Ba2Br2FH (#115) | r2SCAN+rVV10 | directional harmonic mean hole mass ⟨1/m_h*⟩⁻¹ 1.941 mₑ
Mg5S4Te (#160) | r2SCAN+D3(BJ)-ATM | directional harmonic mean hole mass ⟨1/m_h*⟩⁻¹ 0.477 mₑ
Ba2MgO6Te (#225) | GGA-PBEsol (remark: doubtful) | directional harmonic mean hole mass ⟨1/m_h*⟩⁻¹ 1.190 mₑ
FGdSe (#129) | HSE | directional harmonic mean hole mass ⟨1/m_h*⟩⁻¹ 0.384 mₑ | maximum site-projected spin moment 6.992 μB
gallium vanadate (#12) | r2SCAN+D3(BJ) | directional harmonic mean hole mass ⟨1/m_h*⟩⁻¹ 2.059 mₑ
GeHfMg4O8 (#216) | GGA-PBEsol (remark: doubtful) | directional harmonic mean hole mass ⟨1/m_h*⟩⁻¹ 2.808 mₑ
Br6CaNa2Sn (#146) | GGA-PBEsol | directional harmonic mean hole mass ⟨1/m_h*⟩⁻¹ 3.910 mₑ | G_H 7.34 GPa | Hill Young's modulus E_H 19.80 GPa | C11 30.29 GPa | C12 17.17 GPa
In2Ga2S2TeSe (Pm) | GGA-PBEsol | directional harmonic mean hole mass ⟨1/m_h*⟩⁻¹ 0.562 mₑ | G_H 20.76 GPa | Hill Young's modulus E_H 50.39 GPa | highest Γ-point phonon frequency of the simulation cell 336.1 cm⁻¹ | mixing energy relative to InGaSSe and InGaSTe in the Pmn21 structure 6.960 meV atom⁻¹ | Poisson's ratio (Hill) 0.213
CaCs2STe (#46) | optB88-vdW | directional harmonic mean hole mass ⟨1/m_h*⟩⁻¹ 1.086 mₑ | highest Γ-point phonon frequency of the simulation cell 291.4 cm⁻¹
N2Sn2Sr (#166) | optB86b-vdW | directional harmonic mean hole mass ⟨1/m_h*⟩⁻¹ 0.243 mₑ
AsCoS4 (#12) | r2SCAN+rVV10 | directional harmonic mean hole mass ⟨1/m_h*⟩⁻¹ 0.884 mₑ
AsBa (#189) | GGA-PBEsol (remark: doubtful: the gap is so narrow that the bands may be inverted) | directional harmonic mean hole mass ⟨1/m_h*⟩⁻¹ 0.652 mₑ